First-principles data

Q: What does ωB97X-D3(BJ) give for the transition state of the gas-phase protolysis Ru(CH3)Cp(CO)2 + N2H4 → Ru(NH2NH)(CH3)(CO)2 + CpH (singlet path)?
A: The interatomic distance R(Ru-C) of the cleaving bond is 2.56 Å, the Mayer bond order for the Ru-C bond being cleaved is 0.56, the interatomic distance R(H-N) of the cleaving bond is 1.36 Å, the Mayer bond order for the H-N bond being cleaved is 0.32, the interatomic distance R(Ru-N) of the incipient bond is 2.06 Å and the Mayer bond index for the forming Ru-N bond is 0.93.

Q: What does ωB97X-D3(BJ) give for the gas-phase protolysis Ru(CH3)Cp(CO)2 + HCOOH → Ru(HCOO)Cp(CO)2 + CH4?
A: The length of the reacting Ru–C bond in the first reactant is 2.12 Å, the MBO of the reacting Ru–C bond in reactant 1 is 0.94, the Hirshfeld charge of Ru in the first reactant is 0.33 e, the length of the reacting H–O bond in the second reactant is 0.97 Å and the Mayer bond order of the reacting H-O bond in the second reactant is 0.95.